Calculated properties

[PBE] NiP₂Ta in Pnma, orthorhombic: net magnetization = 0.00 μB/atom
[r2SCAN] B₂Ir₃Lu in P6/mmm, hexagonal: ΔHf = -0.73 eV/atom